Simulation summary

low-density a-InGaZnO4 model with ρ = 4.75 g·cm⁻³, O atom (bonded to 1 In, 1 Ga and 1 Zn; 3.54 Å from the defect) at interstitial H (charge -1; as a hydroxyl; nearest metals Ga at 2.3 Å, In at 2.6 Å, Zn at 3.0 Å, Ga at 3.1 Å and In at 3.1 Å) | HSE06 on r²SCAN geometries (remark: such values missed their lab check; a learned potential made the glass; metals trap two of the electrons, and in HSE06 such forms are almost never as stable as charge +1) | ¹⁷O quadrupolar coupling constant C_Q 4.95 MHz